Dilute-limit Ag incorporation in Nb5N6 in P6_3/mcm, No. 193 was studied in DFT (r2SCAN), where its heat of solution of Ag equals 2.49 eV, its heat of solution of Ag at saturation equals 2.49 eV and its change of volume by one atom of Ag equals 3.9 Å³. Dilute-limit Ag incorporation in α-WB was studied in DFT (r2SCAN), where its heat of solution of Ag equals 2.99 eV, its heat of solution of Ag at saturation equals 2.99 eV and its change of volume by one atom of Ag equals 2.6 Å³. Dilute-limit Ag incorporation in Ti2Rh5Al in Pbam, No. 55 was studied in DFT (r2SCAN), where its heat of solution of Ag equals 0.65 eV, its heat of solution of Ag at saturation equals 0.65 eV and its change of volume by one atom of Ag equals 3.3 Å³. A dilute Ag solute in HfTa5C5 in C2/m was studied in DFT (r2SCAN), where its heat of solution of Ag equals 2.94 eV, its heat of solution of Ag at saturation equals 2.94 eV and its change of volume by one atom of Ag equals 3.7 Å³. A dilute Ag solute in PtGe2 in Pnnm was studied in DFT (r2SCAN), where its heat of solution of Ag equals 0.87 eV, its heat of solution of Ag at saturation equals 0.87 eV, its change of volume by one atom of Ag equals 4.5 Å³ and its binding energy of Ag with a vacancy equals 0.49 eV. A dilute Ag solute in FeCo in Fd-3m was studied in DFT (r2SCAN), where its heat of solution of Ag equals 1.64 eV, its heat of solution of Ag at saturation equals 1.64 eV and its change of volume by one atom of Ag equals 6.3 Å³. Dilute-limit Ag incorporation in Ti8CN4 in P-4m2, No. 115 was studied in DFT (r2SCAN), where its heat of solution of Ag equals 2.40 eV, its heat of solution of Ag at saturation equals 2.40 eV and its change of volume by one atom of Ag equals 3.4 Å³. A dilute Ag solute in Sc2Zr3N4 in P-3m1 was studied in DFT (r2SCAN), where its heat of solution of Ag equals 2.31 eV, its heat of solution of Ag at saturation equals 2.43 eV and its change of volume by one atom of Ag equals -0.9 Å³. Within DFT (r2SCAN), dilute-limit Ag incorporation in TaNbW in Fmm2, No. 42 is found to have a heat of solution of Ag of 1.42 eV, a heat of solution of Ag at saturation of 1.42 eV and a change of volume by one atom of Ag of -0.6 Å³. A dilute Ag solute in FeCo7 in Fm-3m was studied in DFT (r2SCAN), where its heat of solution of Ag equals 1.59 eV, its heat of solution of Ag at saturation equals 1.59 eV and its change of volume by one atom of Ag equals 5.7 Å³. Dilute-limit Ag incorporation in Ta3GaC in Cmcm, No. 63 was studied in DFT (r2SCAN), where its heat of solution of Ag equals 1.78 eV, its heat of solution of Ag at saturation equals 1.78 eV and its change of volume by one atom of Ag equals 3.8 Å³.